1. non-crystalline HfO2 with 6.7 surface OH groups per square nanometer, (cyclopentadienyl)tris(dimethylamido)zirconium adsorbed on a full inhibitor layer of (dimethylamino)trimethylsilane (bound by SiMe3(NMe2) + H* → SiC3H9* + C2H7N; 2.5 per nm²), less one molecule per cell,, 1.19 nm² cell: transition-state theory on optB88-vdW//r2SCAN+rVV10 (remark: not checked against measurements; one patch of a glass that a learned potential made; with estimated vibrations) Arrhenius activation energy Ea,des for desorption of the intact molecule, T = 250 °C 1.33 eV, log10[k_des,mol (s⁻¹)] at 150 °C 3.2, log10[k_des,mol (s⁻¹)] at 250 °C 6.2, log10[k_des,mol (s⁻¹)] at 350 °C 8.3